With RPBE, we obtain for a (001) film of W (about 8 Å thick, with Ag for the outermost W) a density of states within about 0.2 eV of the Fermi level of 0.886 states/eV per atom.

With r2SCAN, we obtain for the (10-10) surface of hcp Y [P63/mmc] (9.3 Å film) a density of states within about 0.2 eV of the Fermi level of 1.736 states/eV per atom.

With PBEsol, we obtain for a Ti2GaAl(110) slab [P4/mmm] (d_slab = 8.0 Å) a density of states within about 0.2 eV of the Fermi level of 1.105 states/eV per atom.

With LDA, we obtain for a NbTaC(11-20) slab [P3m1] (d_slab = 6.3 Å) a density of states within about 0.2 eV of the Fermi level of 0.951 states/eV per atom.

With RPBE, we obtain for a thin film exposing the (10-10) face of niobium(III) nitride (roughly 10 Å in thickness, outermost Nb sites occupied by Ta) a density of states within about 0.2 eV of the Fermi level of 0.451 states/eV per atom.

With PBEsol, we obtain for a Sc2In(10-10) slab [P63/mmc] (d_slab = 12.9 Å) a density of states within about 0.2 eV of the Fermi level of 1.031 states/eV per atom.

With PBE, we obtain for TiPtSi2 [Pmn21] a density of states within about 0.2 eV of the Fermi level of 0.441 states/eV per atom.

Calculations on a (11-20) film of LiPt (about 8 Å thick) with LDA yield a density of states within about 0.2 eV of the Fermi level of 0.525 states/eV per atom.

With PBEsol, we obtain for a MgZrRuIn(110) slab [P4mm] (d_slab = 6.9 Å) a density of states within about 0.2 eV of the Fermi level of 0.788 states/eV per atom.

Calculations on dipraseodymium trioxide [P-3m1] with PBEsol yield a density of states within about 0.2 eV of the Fermi level of 2.182 states/eV per atom, a spin polarisation near the Fermi level of 100 % and a largest spin moment on one atom of 1.857 μB.

With r2SCAN, we obtain for a Pt4Pd(100) slab [C2/m] (d_slab = 8.0 Å) a density of states within about 0.2 eV of the Fermi level of 1.555 states/eV per atom.

With PBEsol, we obtain for a MoSi2-type Au2Al(001) slab [I4/mmm] (d_slab = 17.4 Å) a density of states within about 0.2 eV of the Fermi level of 0.265 states/eV per atom.

With r2SCAN, we obtain for a thin film exposing the (001) face of chromium monoboride (roughly 9 Å in thickness, outermost Cr sites occupied by Mo) a density of states within about 0.2 eV of the Fermi level of 0.686 states/eV per atom.

With PBEsol, we obtain for a Pd4Se(001) slab [P-421c] (d_slab = 8.5 Å) a density of states within about 0.2 eV of the Fermi level of 0.727 states/eV per atom.

Calculations on a Ni3Ga2Sb2(001) slab [C2/m] (d_slab = 5.1 Å) with LDA yield a density of states within about 0.2 eV of the Fermi level of 0.833 states/eV per atom.

Calculations on a NiAs-type vanadium monophosphide(11-20) slab (d_slab = 11.0 Å) with PBE yield a density of states within about 0.2 eV of the Fermi level of 0.896 states/eV per atom.

Calculations on a TiNbSi2(100) slab [Immm] (d_slab = 5.4 Å) with PBE yield a density of states within about 0.2 eV of the Fermi level of 0.894 states/eV per atom.

Calculations on PtGa4 [Ccce] with PBEsol (remark: doubtful) yield a density of states within about 0.2 eV of the Fermi level of 0.347 states/eV per atom.

Calculations on a CaCO(100) slab [I4mm] (d_slab = 5.4 Å) with PBE yield a density of states within about 0.2 eV of the Fermi level of 0.681 states/eV per atom.

Calculations on an isolated sheet of indium sesquitelluride [R-3m] (3 ML) with PBEsol+D3 yield a density of states within about 0.2 eV of the Fermi level of 0.323 states/eV per atom.

Calculations on a thin film exposing the (010) face of TaMo (film thickness ~9 Å, {110}-oriented with respect to the parent cubic axes, Ti in place of the outermost Ta) with PBE yield a density of states within about 0.2 eV of the Fermi level of 1.190 states/eV per atom.

With r2SCAN, we obtain for the (001) surface of eta-AuSn4 [Ccce] (6.4 Å film) a density of states within about 0.2 eV of the Fermi level of 0.370 states/eV per atom.

Calculations on the (001) surface of TiB [Pnma] (4.6 Å film) with PBE yield a density of states within about 0.2 eV of the Fermi level of 1.041 states/eV per atom.

With PBEsol, we obtain for a Sr2CoH6(111) slab [Fm-3m] (d_slab = 12.9 Å) a density of states within about 0.2 eV of the Fermi level of 0.195 states/eV per atom.

Calculations on a (110) film of NiW (about 9 Å thick, with Pt for the outermost W) with LDA yield a density of states within about 0.2 eV of the Fermi level of 0.986 states/eV per atom.

With rSCAN, we obtain for an isolated sheet of TaPbPCl [P3m1] (2 ML) a density of states within about 0.2 eV of the Fermi level of 0.331 states/eV per atom.

With r2SCAN, we obtain for a MnP-type nickel monogermanide(100) slab (d_slab = 10.8 Å) a density of states within about 0.2 eV of the Fermi level of 0.428 states/eV per atom.

With PBE, we obtain for Zr2CN [R-3m] a density of states within about 0.2 eV of the Fermi level of 0.250 states/eV per atom and a mean Fermi velocity of 8.267 10⁵ m/s.

Calculations on the (010) surface of Ta2WMo2 [Fmmm] (9.1 Å film) with PBE yield a density of states within about 0.2 eV of the Fermi level of 0.704 states/eV per atom.

Calculations on an isolated sheet of TaSnSe4 [P2/m] (2 ML) with LDA yield a density of states within about 0.2 eV of the Fermi level of 0.413 states/eV per atom.

With PBE, we obtain for the (001) surface of W2MoSi6 [Immm] (4.8 Å film) a density of states within about 0.2 eV of the Fermi level of 0.893 states/eV per atom.

Calculations on a thin film exposing the (111) face of elemental ruthenium (roughly 11 Å in thickness, outermost Ru sites occupied by Rh) with r2SCAN yield a density of states within about 0.2 eV of the Fermi level of 1.216 states/eV per atom.